1. Au3Bi2In2(110) slab (space group C2/m), t_film = 8.1 Å: DFT-PBEsol (remark: doubtful: the cells may differ in a second way, such as a distortion that only some of them made, so their differences needn't come from the stated change) specific surface energy 0.6 J/m^2
2. AgLa2Mg4Pt(110) slab (space group Amm2), t_film = 9.7 Å: DFT-PBEsol specific surface energy 1.2 J/m^2